| Compound | Space group | measured | Method | Remark | Formation energy per atom [eV atom⁻¹] |
|---|---|---|---|---|---|
| Bi2Sb2SeTe5 | C2/m | - | SevenNet-0+D3(BJ) (machine-learned potential) | - | -0.2 |
| Al2MgSeSTe2 | P1, no. 1 | - | r2SCAN meta-GGA | - | -1.0 |
| MoSi2-type AlAu2 | - | AlAu2 (phase not stated): formation enthalpy = -25 kcal/mol (298 K) | SevenNet-0 (machine-learned potential) | - | -0.3 |
| OsSrRb2O6 | Fm-3m, no. 225 | - | r2SCAN meta-GGA | - | -1.8 |
| W2Nb2Te5Se3 | Pm | - | SevenNet-l3i5 (machine-learned potential) | doubtful: it includes the strain energy of another functional's geometry | -0.4 |
| RhIrW2 | P4/mmm, no. 123 | - | DFT-LDA | - | -0.2 |
| Co4Mn3Si | I4/mmm, no. 139 | - | PET-OMat-S (machine-learned potential) | - | -0.3 |
| Hg3La2Ca | P4/mmm, no. 123 | - | WC | - | -0.6 |
| Ba2SnGe | Amm2 | - | optB88-vdW | - | -0.7 |
| NiPrB2 | Amm2, no. 38 | - | GGA-PBEsol | - | -0.3 |
| Hf4Si2AsPTe4 | I-42m, no. 121 | - | PET-OMat-S (machine-learned potential) | doubtful: it includes the strain energy of another functional's geometry | -0.8 |
| GaPtNb | F-43m, no. 216 | - | DFT-LDA | - | -0.6 |
| PtRh2LuB | P4/mmm, no. 123 | - | HSE06 hybrid DFT | - | -1.1 |
| HgCd3STe3 | P3m1, no. 156 | - | PET-MAD-S 1.6 (machine-learned potential) | - | -0.5 |
| GaZnIr | P-62m, no. 189 | - | HSE06 hybrid DFT | doubtful: it includes the strain energy of another functional's geometry | -0.4 |
| Au3Sr2BaO6 | C2/m, no. 12 | - | r2SCAN meta-GGA | - | -1.5 |